Simulation summary

[r2SCAN] K2Ni2VS4 in P42/mcm: density = 3.44 g/cm³, energy above competing phases = -28 meV/atom, cohesive energy = 4.14 eV/atom, states at Fermi level = 0.48 per eV per atom
[r2SCAN] RuB2 in Pmmn: density = 7.58 g/cm³, cohesive energy = 6.54 eV/atom, states at Fermi level = 0.182 per eV per atom; vs expt.: density 7.567 g/cm³ (X-ray)